cubic CdMgSc₄S₈ [F4̄3m, no. 216] / PET-OMat-S (machine-learned potential) / energy of mixing from Sc2CdS4 and Sc2MgS4 in the Fd-3m structure 1.017 meV/atom